dihafnium silicide (Hf2Si) (I4/mcm) | r²SCAN+rVV10//rev-vdW-DF2 (remark: not checked against measurements) | harmonic free energy of formation at 200 °C -0.791 eV/atom | harmonic free energy of formation at 300 °C -0.786 eV/atom | harmonic free energy of formation at 400 °C -0.782 eV/atom
amorphous In-Ga-Zn-O (In:Ga:Zn = 1:3:2), Zn atom (bonded to 4 O; to 5 O without the defect; 2.32 Å from the defect) at an O vacancy holding two H (charge 0; as two H on metals; the missing O was bonded to 1 In, 1 Ga and 2 Zn; nearest metals Zn at 1.7 Å, Ga at 1.9 Å, Zn at 2.3 Å, In at 2.4 Å and Zn at 3.5 Å) | r²SCAN (remark: not checked against measurements; a learned potential made the glass; with the core hole its sign may differ) | initial-state Zn 1s binding-energy shift (relative to its element's mean in the defect-free film) 0.47 eV | initial-state Zn 1s binding-energy shift (relative to the same atom without the defect) 0.55 eV
bare (0001) surface of α-Al2O3, surface Al atom (bonded to 3 O, and to F of the adsorbate; 0.2 Å above the adsorbate-free surface's top heavy atom; one of 2 alike) beside intact adsorbed hexafluoroacetylacetone (enol), adsorbate coverage of 0.73 per nm² | r²SCAN ΔSCF on r²SCAN+rVV10 geometries (remark: its lab check passed, but had no case like this; its calibration, in a metal, may not carry over; at best metastable, as a reacted form is lower; a bond of the surface opens) | core-level Al 2p3/2 binding energy (from the vacuum level of the adsorbate-free surface, calibrated to one measured line) 79.01 eV
carbon (C) (Fd-3m), substitutional boron adjacent to substitutional aluminum, lowest-energy configuration for each charge state | DD-r²SCAN | relaxation volume (charge 0) 10.7 Å³ | slope of the formation energy with tensile biaxial strain in the (001) plane (charge 0) -560 meV/% | slope of the formation energy with tensile strain under uniaxial stress along [110] (charge 0, minimum over orientations) -340 meV/% | slope of the formation energy with tensile strain under uniaxial stress along [110] (charge 0, maximum over orientations) -214 meV/%
Cr adatom on a free-standing GaS monolayer containing a single top-layer S vacancy | r²SCAN+rVV10 (remark: not checked against measurements; a trap on the path costs more to leave; from below, a trap on the path costs more to leave) | barrier to pass through the sheet from where it lands (from above) 2.54 eV | barrier to pass through the sheet from where it lands (from below) 1.72 eV
tantalum(III) nitride (TaN) (Fm-3m), randomly distributed Al_Ta substitutional defects, 12.0 defects per 100 lattice sites, i.e. 24% of the Ta sublattice | GGA-PBEsol (remark: the perfect host distorts too; part may come from the host's own distortion) | root-mean-square displacement of the atoms from their lattice sites 0.16 Å | largest principal strain against the perfect crystal at equal volume (in any cell, uncertain by up to 2 points) 1.1 %
polar orthorhombic HfO2 whose cation sites are 6.25% Gd and 3.12% Ti, with 1.56% of the O sites vacant to compensate, zero stress, one Hf29Gd2TiO63 special quasirandom structure (SQS) | DFT-LDA (remark: not checked against measurements; 4f levels left out) | calculated band gap (counting any defect levels) 2.71 eV
dissociative electron capture by gaseous ClOF to give ClO + F⁻ | PBE0-D3(BJ)//ωB97X-D3(BJ) (remark: not checked against measurements) | thermochemical threshold energy at 0 K -1.71 eV